First-principles data

ferroelectric RDP
functional: HSE06@PBE
calculated VBM–CBM gap: 6.93 eV

ordered AlAs0.25Sb0.75 (Cm, monoclinic), +1.5% (010) biaxial strain, out-of-plane dimension fixed
functional: PBE0
calculated VBM–CBM gap: 1.97 eV

PbCd4S4Se (I-4m2), +3% biaxial strain in the (100) plane
functional: PBE+D3
calculated VBM–CBM gap: 1.03 eV

CdK2SiSe4 (I-4, tetragonal), uniaxial strain ∥ [110]: +1.5%
functional: WC
calculated VBM–CBM gap: 1.84 eV